Calculated properties

diamond cubic silicon, Sn_Si-Nᵢ, charge 0, spin 1/2, about Cs symmetry, nucleus: Si with 1 N at 1.73 Å and 3 Si at 2.29 to 2.65 Å, with the most spin by hybrid DFT (HSE06) (remark: sensitive to the k-mesh; the isotropic part lacks core polarization) -> ²⁹Si HFC A_xx (principal value of smallest magnitude) -145 MHz, median-magnitude eigenvalue of A(²⁹Si) -145 MHz, ²⁹Si principal hyperfine coupling constant of largest magnitude -274 MHz
3C-silicon carbide (F4̄3m), V_C-V_Si, 3C polytype, charge +1, spin 3/2, about C3v symmetry, nucleus: Si with 4 C at 1.88 to 1.89 Å, 4.61 Å from the atom with the most spin, mean of 6 alike by hybrid DFT (HSE06) (remark: a state with opposed spins is lower; not HSE06's ground state; the isotropic part lacks core polarization) -> ²⁹Si HFC A_xx (principal value of smallest magnitude) -1.62 MHz, median-magnitude eigenvalue of A(²⁹Si) -1.68 MHz, ²⁹Si principal hyperfine coupling constant of largest magnitude -2.98 MHz
beta-silicon nitride, Nᵢ defect, charge -2, spin 1/2, about C1 symmetry, nucleus: Si with 5 N at 1.75 to 1.89 Å, 1.83 Å from the atom with the most spin by hybrid DFT (HSE06) (remark: this charge is never the stable one; the isotropic part lacks core polarization) -> ²⁹Si HFC A_xx (principal value of smallest magnitude) 6.40 MHz, median-magnitude eigenvalue of A(²⁹Si) 14.0 MHz, ²⁹Si principal hyperfine coupling constant of largest magnitude 14.7 MHz
α-quartz silica, Oᵢ-Oᵢ, charge +1, spin 1/2, about C2 symmetry, nucleus: Si with 4 O at 1.59 to 1.64 Å, 2.82 Å from the atom with the most spin, mean of 2 alike by hybrid DFT (HSE06) (remark: the isotropic part lacks core polarization) -> ²⁹Si HFC A_xx (principal value of smallest magnitude) -0.62 MHz, median-magnitude eigenvalue of A(²⁹Si) -0.69 MHz, ²⁹Si principal hyperfine coupling constant of largest magnitude -2.54 MHz
Si2N2O (Cmc21), Al on Si's site next to a vacancy of N, charge -1, spin 1/2, about C1 symmetry, nucleus: Si with 1 O at 1.63 Å and 3 N at 1.70 to 1.72 Å, 5.81 Å from the atom with the most spin by hybrid DFT (HSE06) (remark: the isotropic part lacks core polarization) -> ²⁹Si HFC A_xx (principal value of smallest magnitude) -23.0 MHz, median-magnitude eigenvalue of A(²⁹Si) -23.2 MHz, ²⁹Si principal hyperfine coupling constant of largest magnitude -29.3 MHz
zinc-blende SiGe, V_Ge defect, an ordered alloy, charge -1, spin 1/2, about Cs symmetry, nucleus: Si with 3 Ge at 2.42 to 2.46 Å, with the most spin by hybrid DFT (HSE06) (remark: a lower, rearranged state exists; the state is in doubt; the ground state is unsure; the isotropic part lacks core polarization) -> ²⁹Si HFC A_xx (principal value of smallest magnitude) -361 MHz, median-magnitude eigenvalue of A(²⁹Si) -365 MHz, ²⁹Si principal hyperfine coupling constant of largest magnitude -442 MHz